DFT results

| compound | space group | system | theory | remark | result |
|---|---|---|---|---|---|
| Ta3Mo2Fe | P4/mmm, no. 123 | - | HISS | - | density of electronic states g(E) within roughly 0.2 eV on either side of the Fermi level 0.513 states/eV per atom; degree of spin polarisation around EF 6.55 %; largest local spin magnetic moment μ_spin 2.561 μ_B |
| InAlSe2 | I4/mcm, no. 140 | (100) face, 12.2 Å film | r2SCAN meta-GGA | doubtful | density of electronic states g(E) within roughly 0.2 eV on either side of the Fermi level 0.160 states/eV per atom |